{"compound": "MgRhF6", "space_group": "P-3", "method": "mBEEF", "remark": "doubtful: it includes the strain energy of another functional's geometry", "relative energy E_rel (reference: R-3 ordering) [meV per atom]": 177.1}
{"compound": "CdIn2SiO6", "space_group": "R3", "system": "R3 order with 38% unlike pairs", "method": "HSE", "relative energy E_rel (reference: R-3 ordering) [meV per atom]": 13.39}